La2Au4Zn2GaSn in C222, No. 21 was studied in PBEsol+D3(BJ) (remark: doubtful: it includes the strain energy of another functional's geometry), where its formation energy equals -0.56 eV per atom.
Within BEEF-vdW, SnHf2S2Se4 in C2, No. 5 is found to have a formation energy of -1.03 eV per atom.
Within DFT (r2SCAN), Rb2PdTe2 in Immm, No. 71 (remark: doubtful: two programs disagree under PBEsol) is found to have a formation energy of -0.96 eV per atom.
Within r2SCAN+SOC, Zn3CdSn8 in Pm-3m is found to have a formation energy of 0.16 eV per atom.